Relaxed structures from a DFT study of Cu substituting for Ni at the (011) twin boundary in MnP-type NiSi

They can include metastable forms and reference structures, such as a clean host or a free molecule. Learned potentials proposed many of the starting structures, and made any amorphous part.

A bicrystal and its third vector (CuNi79Si80), relaxed in r2SCAN:
160
Lattice="5.111 6.4961 0.0019 -5.111 6.4961 -0.0019 0.0108 0 28.7684" pbc="T T T"
Ni 1.278 2.077 0
Ni -1.278 2.725 -0.002
Ni -1.278 5.325 -0.002
Ni 3.833 5.325 0
Ni -3.833 5.973 -0.002
Ni 1.278 5.972 0
Ni 1.278 8.573 0
Ni -1.278 9.221 -0.002
Si -0.401 0.754 0.948
Si -0.401 7.25 0.948
Si 0.401 10.498 0.95
Si 0.402 4.002 0.95
Si -2.845 5.531 1.958
Si 2.266 5.531 1.96
Si -2.266 8.779 1.957
Si 2.845 8.778 1.96
Ni -1.218 4.202 2.681
Ni -3.893 7.451 2.683
Ni 1.218 7.451 2.685
Ni -1.218 10.698 2.682
Ni 1.315 3.654 3.071
Ni -1.316 6.902 3.067
Ni 3.796 6.901 3.069
Ni 1.316 10.15 3.07
Si -0.347 2.334 3.839
Si 0.346 5.583 3.84
Si -0.347 8.831 3.839
Si 0.347 12.079 3.84
Si -2.187 3.984 4.786
Si 2.924 3.985 4.789
Si -2.922 7.233 4.786
Si 2.189 7.233 4.788
Ni 1.242 2.686 5.587
Ni -1.241 5.935 5.583
Ni 3.872 5.935 5.585
Ni 1.241 9.183 5.585
Ni -1.316 2.1 5.924
Ni -3.793 5.349 5.922
Ni 1.317 5.348 5.923
Ni -1.316 8.597 5.924
Si 0.365 0.8 6.703
Si -0.365 4.05 6.698
Si 0.363 7.296 6.701
Si -0.363 10.545 6.698
Si -2.193 5.689 7.665
Si 2.919 5.685 7.665
Si -2.913 8.934 7.665
Si 2.196 8.933 7.664
Ni 1.238 4.385 8.431
Ni -1.236 7.635 8.444
Ni 3.873 7.634 8.438
Ni 1.239 10.88 8.434
Ni -1.317 3.804 8.781
Ni -3.794 7.05 8.786
Ni 1.317 7.048 8.782
Ni -1.311 10.299 8.782
Si 0.365 2.505 9.576
Si -0.362 5.749 9.574
Si 0.374 8.999 9.58
Si -0.358 12.246 9.575
Si 2.196 4.147 10.52
Si -2.914 4.162 10.524
Si -2.208 7.398 10.532
Si 2.893 7.404 10.52
Ni -1.245 2.846 11.291
Ni -3.87 6.091 11.328
Ni 1.241 6.079 11.312
Ni -1.237 9.332 11.281
Ni 1.33 2.285 11.687
Ni -1.331 5.524 11.669
Ni 3.768 5.514 11.66
Ni 1.337 8.787 11.694
Si -0.349 0.959 12.351
Si 0.295 4.205 12.42
Si -0.293 7.451 12.415
Si 0.282 10.701 12.426
Si -2.924 5.698 13.425
Si 2.169 5.749 13.431
Si -2.115 9.024 13.391
Si 2.971 8.986 13.427
Ni 1.287 3.757 14.385
Ni -1.254 4.422 14.375
Ni -1.284 7.044 14.387
Ni 3.859 7.044 14.381
Cu -3.823 7.681 14.381
Ni 1.287 7.661 14.382
Ni 1.288 10.247 14.385
Ni -1.282 10.918 14.39
Si 0.406 5.75 15.338
Si -0.396 8.986 15.34
Si 0.388 12.195 15.342
Si -0.421 2.527 15.375
Si -2.818 4.205 16.341
Si 2.28 4.206 16.349
Si -2.186 7.456 16.415
Si 2.867 7.452 16.352
Ni 1.245 2.286 17.081
Ni -1.192 5.515 17.107
Ni 3.907 5.526 17.098
Ni 1.238 8.788 17.075
Ni -3.776 6.091 17.437
Ni -1.299 2.837 17.484
Ni 1.334 6.08 17.457
Ni -1.291 9.343 17.474
Si -0.327 0.903 18.234
Si 0.379 4.148 18.249
Si -0.317 7.405 18.247
Si 0.378 10.659 18.243
Si 2.938 5.749 19.193
Si -2.177 5.751 19.19
Si -2.901 9.002 19.191
Si 2.201 9 19.189
Ni -1.224 3.803 19.983
Ni 1.259 7.049 19.986
Ni -3.853 7.051 19.979
Ni -1.218 10.3 19.985
Ni 1.338 4.385 20.338
Ni -1.297 7.634 20.33
Ni 3.812 7.635 20.323
Ni 1.336 10.88 20.335
Si 0.378 2.438 21.102
Si -0.343 5.685 21.103
Si 0.38 8.934 21.105
Si -0.342 12.186 21.1
Si -2.172 4.05 22.068
Si 2.941 4.05 22.07
Si -2.899 7.297 22.065
Si 2.214 7.296 22.069
Ni -1.218 2.101 22.841
Ni -3.853 5.349 22.844
Ni 1.26 5.348 22.847
Ni -1.219 8.597 22.841
Ni 1.335 2.686 23.182
Ni -1.295 5.935 23.182
Ni 3.817 5.936 23.184
Ni 1.335 9.183 23.185
Si 0.388 0.738 23.981
Si -0.348 3.985 23.978
Si 0.387 7.233 23.981
Si -0.348 10.481 23.98
Si -2.881 5.583 24.927
Si 2.231 5.583 24.929
Si -2.188 8.831 24.926
Si 2.924 8.831 24.928
Ni 1.261 3.654 25.698
Ni -1.219 6.901 25.698
Ni 3.893 6.902 25.7
Ni 1.261 10.15 25.699
Ni -1.315 4.202 26.083
Ni -3.752 7.451 26.083
Ni 1.359 7.451 26.084
Ni -1.316 10.698 26.084
Si -0.268 2.282 26.808
Si 0.312 5.531 26.81
Si -0.268 8.778 26.808
Si 0.312 12.027 26.81
Si -2.935 4.002 27.818
Si 2.176 4.002 27.819
Si -2.133 7.25 27.818
Si 2.978 7.25 27.82

A bicrystal and its third vector (CuNi39Si40), relaxed in r2SCAN:
80
Lattice="5.111 0 0.0034 0 6.4961 0.0003 0.0192 0.0014 28.8126" pbc="T T T"
Ni 1.279 2.08 0.003
Ni 3.834 2.728 0.001
Ni 3.834 5.329 0.001
Ni 1.278 5.974 0.002
Si 4.711 0.756 0.951
Si 0.402 4.006 0.952
Si 2.846 2.286 1.96
Si 2.264 5.535 1.962
Ni 1.218 0.961 2.689
Ni 3.892 4.206 2.686
Ni 3.795 0.409 3.07
Ni 1.316 3.658 3.073
Si 4.763 2.338 3.843
Si 0.346 5.587 3.841
Si 2.189 0.74 4.791
Si 2.924 3.987 4.79
Ni 1.241 2.689 5.588
Ni 3.871 5.937 5.587
Ni 3.795 2.104 5.929
Ni 1.317 5.351 5.923
Si 0.363 0.802 6.705
Si 4.745 4.052 6.703
Si 2.2 2.443 7.666
Si 2.917 5.694 7.667
Ni 3.874 1.143 8.446
Ni 1.239 4.388 8.429
Ni 1.318 0.56 8.792
Ni 3.796 3.811 8.789
Si 0.371 2.511 9.581
Si 4.759 5.754 9.576
Si 2.892 0.908 10.532
Si 2.181 4.159 10.526
Ni 3.868 2.85 11.284
Ni 1.24 6.092 11.353
Ni 3.772 5.507 11.646
Ni 1.328 2.295 11.7
Si 4.755 0.958 12.364
Si 0.285 4.208 12.445
Si 3.009 2.537 13.408
Si 2.203 5.719 13.445
Ni 3.854 0.59 14.408
Cu 1.296 1.191 14.405
Ni 1.297 3.75 14.408
Ni 3.853 4.435 14.407
Si 4.697 2.537 15.407
Si 0.392 5.719 15.371
Si 2.31 4.209 16.37
Si 2.951 0.958 16.451
Ni 1.267 2.296 17.114
Ni 3.934 5.508 17.17
Ni 3.838 2.85 17.531
Ni 1.355 6.093 17.463
Si 4.814 0.909 18.283
Si 0.414 4.16 18.29
Si 2.224 2.512 19.234
Si 2.948 5.754 19.24
Ni 1.277 0.56 20.024
Ni 3.911 3.812 20.026
Ni 3.833 1.144 20.369
Ni 1.357 4.388 20.386
Si 0.396 2.443 21.149
Si 4.789 5.694 21.148
Si 2.233 0.802 22.11
Si 2.962 4.052 22.112
Ni 3.912 2.103 22.886
Ni 1.279 5.35 22.893
Ni 1.355 2.688 23.227
Ni 3.836 5.937 23.229
Si 0.406 0.74 24.024
Si 4.783 3.987 24.025
Si 2.944 2.34 24.972
Si 2.25 5.588 24.974
Ni 3.911 0.41 25.746
Ni 1.281 3.659 25.743
Ni 1.378 0.962 26.124
Ni 3.815 4.207 26.129
Si 4.862 2.288 26.855
Si 0.332 5.537 26.853
Si 2.994 0.759 27.864
Si 2.194 4.008 27.864
